Calculated properties

| Crystal | Space group | Method | Energy of formation [eV per atom] |
|---|---|---|---|
| KInTe2 | I-42d | SevenNet-0 (machine-learned potential) | -0.69 |